Simulation summary

rev-vdW-DF2 predicts that ReSnS₄ (space group P3m1, trigonal) has a volumetric mass density of 5.835 g/cc, a mean nearest-neighbour (NN) spacing of 2.491 Å, a length of lattice vector a of 3.526 Å, a c-axis length of 11.45 Å and a mean distance between the rhenium site and the 6 closest atoms of 2.432 Å. DFT (PBEsol) gives ordered Si₀.₅Ge₀.₅ (space group P6₃/mmc, hexagonal) a volumetric mass density of 4.758 g/cc, a mean nearest-neighbour (NN) spacing of 2.606 Å, a length of lattice vector a of 3.550 Å, a c-axis length of 6.440 Å and a mean distance between the germanium site and the 6 closest atoms of 2.606 Å.